Within HSE06, calcium-site sodium in Ca₂Pt₃CuGa₄ (space group P-4m2, #115) (sublattice concentration 1/8) is found to have a ΔE_sub of 1.51 eV.
Rh substituting for Si in Mg2SiO4 (space group Cmc21) (1 in 6) was studied in r²SCAN, where its ΔE_sub equals 6.15 eV.
Within N12, sodium-site strontium (site 1 of 2) in Na₂MnSiO₄ (sodium manganese silicate) (space group Pc, #7) (sublattice concentration 1/8) (remark: doubtful: it includes the strain energy of another functional's geometry) is found to have a ΔE_sub of 0.32 eV.
Carbon-site boron (next to 4 Ge) in Ge₆Si₅C₃ (space group Cm, #8) (sublattice concentration 1/6) was studied in PET-OMat-S (machine-learned potential), where its ΔE_sub equals -1.00 eV.
Platinum-site tantalum in fluorite-type PtIn₂ (sublattice concentration 1/8) was studied in TPSS (remark: doubtful: it includes the strain energy of another functional's geometry), where its ΔE_sub equals 3.94 eV.
Oxygen-site arsenic (site 1 of 4) in MgNiP₂O₇ (space group C2, #5) (sublattice concentration 1/21) was studied in r²SCAN, where its ΔE_sub equals 7.37 eV.
Within PET-OMat-S (machine-learned potential), antimony-site bismuth in ordered AlAs₀.₂Sb₀.₈ (space group I-4, #82) (sublattice concentration 1/16) is found to have a ΔE_sub of 0.54 eV.
Within PET-OMat-S (machine-learned potential), mercury-site rhenium in zincblende mercury sulfide (sublattice concentration 1/16) is found to have a ΔE_sub of 1.79 eV.
Oxygen-site nitrogen in AgCu₂O₄ (space group C2/c, #15) (sublattice concentration 1/16) was studied in r2SCAN+D4, where its ΔE_sub equals 3.07 eV.
Calcium-site yttrium (16-fold site) in Ca₃Au₂Ga₇ (space group C2/m, #12) (sublattice concentration 1/9) was studied in HSE06, where its ΔE_sub equals -0.68 eV.
Within HSE06, calcium-site potassium (11-fold site) in Ca₃SiO (space group Imma, #74) (sublattice concentration 1/18) is found to have a ΔE_sub of 2.24 eV.
Within HSE06, titanium-site vanadium in Hf₂NbTi₂C₅ (space group R-3m, #166) (sublattice concentration 1/8) (remark: doubtful: it includes the strain energy of another functional's geometry) is found to have a ΔE_sub of 1.33 eV.
Within vdW-DF3-opt2, tin-site bismuth in IrSn₂ (space group Fm-3m, #225) (sublattice concentration 1/16) is found to have a ΔE_sub of 0.55 eV.
Tungsten-site magnesium in tungstenite (tungsten disulfide) (space group P6₃/mmc, #194) (sublattice concentration 1/8) was studied in r2SCAN+D3(BJ), where its ΔE_sub equals 3.33 eV.
Tin-site scandium in stannite CZTS (sublattice concentration 1/5) was studied in r2SCAN+rVV10, where its ΔE_sub equals -3.21 eV.
Within HSE06, oxygen-site fluorine (site 1 of 4) in KLa₂TaO₆ (space group C2/m, #12) (sublattice concentration 1/24) is found to have a ΔE_sub of 0.32 eV.
Within SevenNet-0 (machine-learned potential), titanium-site vanadium in TiWCo₄ (space group P-6m2, #187) (sublattice concentration 1/6) is found to have a ΔE_sub of 0.96 eV.
Within r2SCAN+rVV10, tungsten-site iron in monoclinic nickel tungstate (sublattice concentration 1/4) (remark: not the ground state; doubtful: it includes the strain energy of another functional's geometry) is found to have a ΔE_sub of 5.97 eV.
Within SevenNet-l3i5 (machine-learned potential), magnesium-site indium (13-fold site) in Mg₆YAg₄ (space group P-6m2, #187) (sublattice concentration 1/18) is found to have a ΔE_sub of -0.12 eV.
Sn substituting for Rh in KRhTe2 (space group R3m) (1 in 7) was studied in HSE06 (remark: doubtful: it includes the strain energy of another functional's geometry), where its ΔE_sub equals 1.44 eV.
Germanium-site indium in L12 Ni₃Ge (sublattice concentration 1/8) was studied in r2SCAN+SOC, where its ΔE_sub equals 1.00 eV.
Strontium-site sodium (10-fold site) in palmierite-type strontium orthovanadate (sublattice concentration 1/6) was studied in GGA-PBEsol, where its ΔE_sub equals 5.22 eV.
Within HSE06, phosphorus-site selenium (next to 3 Al and 1 In) in InAl₂P₂Sb (space group Cm, #8) (sublattice concentration 1/12) (remark: doubtful: it includes the strain energy of another functional's geometry) is found to have a ΔE_sub of 0.68 eV.
Sb substituting for As in Ni5As (space group C2/m) (1 in 6) was studied in r2SCAN+rVV10 (remark: doubtful: it includes the strain energy of another functional's geometry), where its ΔE_sub equals 0.54 eV.